| Formula | Symmetry | Case | Functional | Remark | Result |
|---|---|---|---|---|---|
| VN | P6̄m2 | interstitial ruthenium (Ruᵢ) diffusion | r²SCAN | not checked against measurements; a lower path may be missing | migration barrier (along [001]) 1.12 eV; upper bound on the migration barrier (in all three dimensions) 1.19 eV; solution energy at the highest saddle (against bulk Ru) 13.33 eV; migration barrier as a true interstitial, never resting on a host atom's site 0.80 eV |
| the Rh adatom on Si-terminated MnP-type RhSi(011) | - | ideal cut, lowest-energy termination | GGA-PBEsol | the same calculation in r2SCAN missed its lab check on pure metals' adatoms | migration barrier (along [100]) 1.63 eV; activation energy of diffusion, formation plus migration (along [100], stoichiometric crystal at 300 °C) 3.03 eV; migration barrier (across [100]) 1.26 eV; activation energy of diffusion, formation plus migration (across [100], stoichiometric crystal at 300 °C) 2.67 eV |
| diffusion of the interstitial H in bulk diamond-cubic Si | - | charge -1 | DD-PBE0 | not checked against measurements; no finite-size charge correction | migration barrier 0.42 eV |
| Ta₂C | P3̄m1 | aluminum diffusing by the vacancy mechanism, on Ta's site, paired with a vacancy of Ta | PBEsol on r2SCAN geometries | not checked against measurements; activation energies built on it missed their lab check | migration barrier (within the (001) plane) 3.46 eV; upper bound on the migration barrier (in all three dimensions) 5.71 eV; top of the highest hop in which the guest moves (above the lowest guest-vacancy pair) 1.83 eV |